Relaxed structures from a DFT study of Mg on In's site next to Si on In's site in In2O3 (Ia-3); on the In site with 6 O at a mean 2.18 Å and the In site with 6 O at a mean 2.19 Å

They can include metastable forms, forms that only their symmetry keeps from distorting, and reference structures, such as a clean host or a free molecule. Many lattices were held, and may come from another functional. Learned potentials proposed many of the starting structures, and made any amorphous part.

A supercell with the defect (62 In, 1 Mg, 96 O and 1 Si atoms, charge +1, net moment 1 μB), relaxed in HSE06:
160
Lattice="0 -10.157 -10.157 0 -10.157 10.157 -10.157 0 10.157" pbc="T T T"
In -2.21 -10.139 -7.635
O -0.998 -11.62 -6.399
O -1.421 -8.833 -6.064
In -2.59 -12.338 -5.055
O -3.635 -8.821 -4.098
O -4.122 -11.556 -3.727
O -1.355 -11.264 -3.668
O -0.972 -6.497 -3.726
O -1.695 -14.189 -3.477
In -2.885 -10.174 -2.529
In -2.2 -5.076 -2.539
In 0 -17.679 -2.262
In -5.08 -12.673 -2.199
In -0.001 -7.623 -2.2
O -3.555 -14.348 -1.522
O -1.738 -16.25 -1.422
O -6.432 -11.123 -1.418
O -1.343 -9.215 -1.447
O -4.106 -8.756 -1.339
O -0.968 -3.659 -1.349
O -0.73 -13.639 -1.106
O -3.668 -11.565 -0.962
O -1.419 -6.432 -0.971
In -0.004 -20.26 -0.004
In -7.619 -12.341 0
In -5.091 -10.15 0.009
In -2.541 -7.967 -0.001
In -2.535 -2.869 -0.008
In -2.541 -13.053 0.076
O -3.621 -16.567 0.95
O -1.42 -11.498 0.975
O -6.514 -8.802 0.972
O -3.66 -6.424 0.988
O -1.421 -1.307 0.967
O -1.007 -18.828 1.304
O -4.125 -13.83 1.316
O -6.052 -11.579 1.343
O -0.971 -8.735 1.317
O -1.337 -14.292 1.413
O -8.827 -11.119 1.424
O -3.74 -9.187 1.422
O -6.418 -6.043 1.438
O -1.336 -4.086 1.398
O -4.097 -3.658 1.368
In -5.083 -7.608 2.203
In -0.005 -2.536 2.192
In -2.195 -10.17 2.531
In -7.279 -10.146 2.532
In -2.861 -5.075 2.524
In -2.85 -15.233 2.552
In -5.089 -12.697 2.884
In -10.151 -7.597 2.866
In -5.08 -2.531 2.882
O -6.44 -14.261 3.649
O -8.82 -9.182 3.648
O -1.321 -6.036 3.609
O -4.102 -16.651 3.723
O -1.334 -16.215 3.685
O -0.97 -11.598 3.739
O -3.742 -11.13 3.654
O -6.045 -8.727 3.737
O -6.392 -4.101 3.665
O -3.744 -0.968 3.657
O -9.241 -13.846 3.76
O -4.082 -6.486 3.792
O -3.673 -13.89 4.102
O -6.515 -11.496 4.103
O -1.418 -8.842 4.063
O -8.714 -6.418 4.13
O -3.581 -3.744 4.159
In -2.495 -7.3 5.048
In -5.084 -20.293 5.075
In -2.535 -17.435 5.082
In -5.096 -15.24 5.081
In -7.635 -13.047 5.06
In -2.539 -12.351 5.078
In -10.156 -10.174 5.055
In -5.084 -10.156 5.071
In -7.614 -7.961 5.076
In -10.144 -5.079 5.093
In -5.054 -5.059 5.08
In -7.614 -2.88 5.078
O -8.75 -11.515 6.045
O -3.676 -8.759 6.047
O -6.525 -16.571 6.064
O -1.416 -13.883 6.053
O -6.415 -6.426 6.053
O -0.876 -6.673 6.22
O -6.099 -13.818 6.425
O -4.112 -11.56 6.419
O -9.201 -8.757 6.412
O -6.013 -3.664 6.43
O -6.403 -19.34 6.51
O -3.747 -16.207 6.5
O -8.889 -14.271 6.48
O -1.346 -11.102 6.515
O -6.435 -9.188 6.495
O -8.787 -4.109 6.513
O -3.598 -5.95 6.662
In -5.087 -17.77 7.289
In -10.138 -12.719 7.276
In -5.085 -7.639 7.283
In -7.321 -15.246 7.646
In -7.965 -10.164 7.616
In -2.879 -10.132 7.613
In -7.249 -5.078 7.619
Si -2.532 -5.116 7.648
In -5.089 -12.698 7.952
O -3.74 -14.26 8.744
O -6.429 -11.136 8.736
O -1.356 -9.027 8.72
O -8.793 -6.05 8.727
O -6.081 -16.661 8.827
O -8.902 -16.167 8.769
O -9.191 -11.586 8.813
O -4.125 -8.746 8.806
O -6.024 -6.491 8.812
O -9.202 -1.399 8.825
O -8.761 -18.939 9.175
O -6.504 -13.897 9.182
O -3.646 -11.489 9.174
O -8.738 -8.814 9.173
O -6.418 -3.728 9.188
In -2.571 -7.902 10.097
In -10.152 -5.077 10.145
In -7.672 -17.404 10.176
Mg -10.047 -15.183 10.246
In -5.088 -15.235 10.163
In -7.623 -12.369 10.173
In -10.152 -10.158 10.158
In -5.083 -10.167 10.158
In -7.617 -7.281 10.154
In -5.069 -5.1 10.167
O -8.728 -13.885 11.142
O -6.502 -8.815 11.123
O -8.718 -3.731 11.125
O -9.216 -16.623 11.5
O -6.047 -11.58 11.501
O -9.182 -6.498 11.48
O -8.818 -11.122 11.574
O -3.743 -9.17 11.559
O -6.408 -6.059 11.574
In -10.152 -12.725 12.35
In -5.074 -7.625 12.353
In -7.97 -15.225 12.689
In -7.277 -10.161 12.691
In -7.962 -5.085 12.682
In -10.142 -7.637 13.013
O -8.813 -9.195 13.807
O -9.174 -13.82 13.91
O -6.048 -8.735 13.889
O -8.694 -6.446 14.222
O -6.496 -11.497 14.27
In -10.15 -10.159 15.231
In -7.612 -7.976 15.237
In -10.121 -5.191 15.246
O -8.736 -11.51 16.214
O -9.154 -8.757 16.578
In -10.153 -12.689 17.433
In -7.971 -10.138 17.783
